Calculated properties

amorphous 3:1:2 indium-gallium-zinc oxide, O atom (bonded to 2 In and 1 Ga at 1.85 to 2.07 Å), defect-free, quenched sample 1 by HSE06 on r2SCAN geometries (remark: such values missed their lab check; a learned potential made the glass) -> ¹⁷O quadrupole coupling constant (C_Q) 3.31 MHz
the 180° domain wall on (11-20) in wurtzite GaN, the armchair inversion boundary, at -4% biaxial strain across the polar axis by LDA on r2SCAN+rVV10 geometries (remark: not checked against measurements) -> domain wall formation energy (DWE) 514 mJ/m², areal energy barrier for rigid domain-wall motion by one step 459.1 mJ/m²
Al2O3/Al0.25Ga0.75N(0001) interface, N atom (bonded to 1 Al at 1.83 Å and 3 Ga at 1.94 to 1.96 Å; 1.1 Å into the Al0.25Ga0.75N from the interface at the N face (000-1) of Al0.25Ga0.75N) in a stack by r2SCAN ΔSCF on HSE06 geometries (remark: atoms' shifts narrowly missed their lab check; one small model of the interface; the glass has partly ordered) -> nitrogen 1s binding energy minus its average over the interior of the Al0.25Ga0.75N 0.00 eV
Sn4P3 (tetratin triphosphide) (R-3m) by r2SCAN + Boltzmann transport with electron-phonon scattering (remark: this method missed its lab check) -> a-axis phonon-limited resistivity at 295 K 18.0 μΩ-cm, phonon-limited electrical resistivity along c at 295 K 36.1 μΩ-cm, 295 K lattice-scattering resistivity ρph (harmonic mean over the three principal axes) 21.6 μΩ-cm, carrier mean free path of the electrons at 295 K, as the ρλ product over the electron-phonon resistivity 9.21 nm
CH adsorbed on CH-covered Ru(0001) (initial coverage 9.8 per nm²), 1.02 nm² cell by optB88-vdW//rev-vdW-DF2 (remark: the same calculation in rev-vdW-DF2 missed its lab check on clean surfaces) -> ΔE_form (ref. CH4(g) and H2(g)) 0.85 eV, weakening of adsorption relative to the clean surface (positive if weaker) 0.37 eV
amorphous In-Ga-Zn oxide (In:Ga:Zn = 1:1:4), O atom (bonded to 1 In and 3 Zn at 1.95 to 2.12 Å), defect-free, quenched sample 3 by r2SCAN with semicore states (remark: such values missed their lab check; a learned potential made the glass) -> ¹⁷O quadrupole coupling constant (C_Q) 1.48 MHz
the aqueous cleavage of the Ge-O bond of GeF3-OGe(OH)3 (a cluster model of GeO2) by F⁻, 3 further explicit waters, etchant at 1 mol/L, associative path by PBE0-D3(BJ)/SMD//B3LYP-D4 (remark: this method missed its lab check) -> Δ‡G at 25 °C (greatest increase from the reactants or any preceding local minimum) 32.7 kJ mol⁻¹, decadic logarithm of the Eyring–Polanyi rate per bond in s⁻¹ at 25 °C with etchant at 1 mol dm⁻³ 7.1
gaseous AsBr2⁻, singlet, anion of: arsenic dibromide by ωB97X-D3(BJ) (remark: a ground state's spin is unsure) -> harmonic wavenumber of normal mode 1 of 3 in order of increasing frequency 91 1/cm, harmonic wavenumber of normal mode 2 of 3 in order of increasing frequency 250 1/cm, harmonic wavenumber of normal mode 3 of 3 in order of increasing frequency 269 1/cm
decomposition AlCl4* → AlCl3* + Cl* over Al-terminated γ-TiAl(110) by RPBE//rev-vdW-DF2 -> activation energy from the adsorbed reactant 0.01 eV
gaseous Ga(OiPr)2, name: diisopropoxogallium by r2SCAN-D4//ωB97X-D3(BJ) (remark: not checked against measurements) -> vertical ionization energy 7.60 eV, adiabatic IP 6.84 eV, electron affinity (vertical) 1.31 eV, EA (adiabatic) 2.17 eV, E(neutral) − E(anion) at the anion's equilibrium geometry 2.65 eV
isolated neutral Y–I diatomic system, lowest electronic state found, classical scattering by the repulsive part of the potential, by centre-of-mass energy by scalar-relativistic CCSD(T) (remark: not checked against measurements; less sure, as one determinant describes the pair poorly) -> momentum transfer cross-section σmt at a collision energy of 100 eV 5.93 Å², momentum transfer cross-section σmt at a collision energy of 300 eV 3.58 Å², momentum transfer cross-section σmt at a collision energy of 1000 eV 1.91 Å², momentum transfer cross-section σmt at a collision energy of 3000 eV 1.01 Å²
B-niobia (C2/c), Ge(Nb) by r2SCAN with HSE06 band edges (remark: such peaks were too low in GaN; this method missed its lab check on levels) -> vertical emission energy for radiative electron capture by the 0 state 2.29 eV
amorphous oxide of In and Zn in the atomic ratio 2:1, In atom (bonded to 6 O; 2.59 Å from the defect) at interstitial H (charge -1; as a hydroxyl; nearest metals Zn at 2.5 Å, Zn at 2.6 Å, In at 2.6 Å, In at 2.6 Å and In at 2.8 Å) by DFT (r2SCAN) (remark: not checked against measurements; a learned potential made the glass; it may ionize in a larger cell; metals trap two of the electrons, and in HSE06 such forms are almost never as stable as charge +1; includes a lasting rearrangement of the glass; without the cell's charged background, about 0.2 eV higher per unit of positive charge; with the core hole its sign may differ) -> initial-state ΔBE(In 1s) vs. the In mean in the defect-free film 0.21 eV, In 1s binding energy shift in the initial-state approximation, relative to the same atom without the defect 0.02 eV
gas-phase reaction CH3CH2C(O)CHCHCCH → CH2C(O)CHCHCCH + CH3 by a collision-limit estimate on r2SCAN-D4//PBE0-D3(BJ) with Lindemann falloff (remark: not checked against measurements) -> log₁₀ kub (s⁻¹), upper bound at T = 300 °C and p(N2) = 100 Pa -9.7
a shorted capacitor of polar (Pca21) Hf0.5Zr0.5O2 (001) between IrAl(110) electrodes, 8 cation planes thick, ordered alloy, CsCl-type IrAl strained to fit the film, abrupt single-domain model, polarization counted from cubic fluorite, planes counted from the interface that the polarization points away from by r2SCAN+rVV10 (remark: not checked against measurements) -> plane-resolved DOS at E = EF in cation plane no. 7 0.0038 per eV per cation, plane-resolved DOS at E = EF in cation plane no. 8 0.058 per eV per cation
surface decomposition of SiHCH3* to SiCH3* + H* on the Si termination of TiSi2(111) in the C54 phase by r2SCAN+rVV10//rev-vdW-DF2 (remark: the same calculation in rev-vdW-DF2 missed its lab check) -> activation energy from the adsorbed reactant 0.49 eV
reaction NbBr5(g) + 13/8 Si2H6(g) → NbSi2(s) + 5/4 SiBr4(g) + 39/8 H2(g) by RPBE//rev-vdW-DF2 (remark: this method missed its lab check, putting depositions too far uphill) -> reaction energy (electronic) -1.65 eV, Gibbs reaction energy at 200 °C, all gases at 1 bar each -3.37 eV, Gibbs reaction energy at 300 °C, all gases at 1 bar each -3.68 eV, Gibbs reaction energy at 400 °C, all gases at 1 bar each -4.00 eV
monolayer α-In2Se3 (tetrahedral side down) atop monolayer α-In2Se3 (tetrahedral side up) in the AcBbA BcCaB arrangement, under a vertical pressure of 8 GPa, sites lettered from the bottom, anions in capitals by HSE06 on r2SCAN+rVV10 geometries (remark: not checked against measurements; a layer's own planes slip at some shifts, so it may keep its form only by symmetry; the stacking is a saddle in r2SCAN+rVV10 once the layers' own planes may shear) -> E_VBM − E_vac(top) at 0.35 of the way from Γ to M -7.089 eV, wavefunction weight on layer 1 from the bottom at the valence band edge Ev 75 %, wavefunction weight on layer 2 from the bottom at the valence band edge Ev 25 %, CBM at Γ vs. vacuum (top surface) -5.759 eV, layer-projected weight of the conduction band minimum (CBM) on layer 1 from the bottom 43 %, layer-projected weight of the conduction band minimum (CBM) on layer 2 from the bottom 57 %
encounter complex of Ru(C6H6) and HCl en route to the oxidative-addition product RuH(C6H6)Cl in the gas phase, triplet by r2SCAN-D4//ωB97X-D3(BJ) (ωB97X-V for some structures) (remark: not checked against measurements) -> enthalpy relative to the separated reactants at 298 K -59.9 kJ mol⁻¹
AlH3(N(CH3)3) adsorbed on Mo(110) precovered with 10.7 F per nm², 1.12 nm² cell by rev-vdW-DF2 (remark: the layer rearranges into a higher form than its reference, and a lower one may exist; an adsorbed state may be short-lived; it may split as it lands; the layer has a lower arrangement that the search missed) -> minimum adsorbate–surface Al–Mo distance 2.58 Å, minimum adsorbate–surface H–Mo distance 1.85 Å, adsorbate Al–N bond length 1.97 Å, adsorbate C–N bond length 1.49 Å, longest intra-adsorbate Al-H bond length 1.91 Å
gas-phase reaction MoH2Cp2 + Si(NH2)3 → MoHCp2 + SiH(NH2)3, second reactant: a molecular model of a K centre, which is a threefold Si with an unpaired electron; surface modeled: silicon nitride by PW6B95-D3(BJ)//ωB97X-D3(BJ) (remark: not checked against measurements) -> enthalpy of activation at 298 K (doublet pathway, from separated reactants) -55.7 kJ mol⁻¹
amorphous 1:3:2 indium-gallium-zinc oxide, O atom (bonded to 2 Ga and 1 Zn; 2.35 Å from the defect) at interstitial H (charge +1; as a hydroxyl; nearest metals Ga at 2.4 Å, Zn at 2.5 Å, Zn at 2.8 Å, Zn at 2.9 Å and Zn at 2.9 Å) by LAK on r2SCAN geometries (remark: such values missed their lab check; a learned potential made the glass) -> ¹⁷O quadrupole coupling constant (C_Q) 4.01 MHz
pristine Cu(111), ordered monolayer of the phosphonic acid C18H39O3P (R-PO(OH)2 → RPO3* + H2, R = octadecyl), 4.55 molecules per nm², 1 per cell by r2SCAN+rVV10 on rev-vdW-DF2 geometries (remark: this kind of calculation missed its lab check; such changes were mostly too negative) -> overlayer-induced change in work function ΔW -1.15 eV
monoclinic HfO2(001) slab confined between the (001) faces of two TaN electrodes, Hf atom (bonded to 5 O at 2.02 to 2.25 Å and 1 N at 2.20 Å; 2.4 Å into the monoclinic HfO2(001) from the electrode's outer plane) in a stack by LAK ΔSCF on r2SCAN geometries (remark: atoms' shifts narrowly missed their lab check; one small model of the interface; the stack has a lower, rebuilt form; a final state screened by an electron from the metal, up to 1 eV under the poorly screened one; the oxide's binding energies are probably too high) -> Hf 4f binding energy relative to gas-phase HfF4 (solid referenced to the Fermi level, gas to the vacuum level) -8.30 eV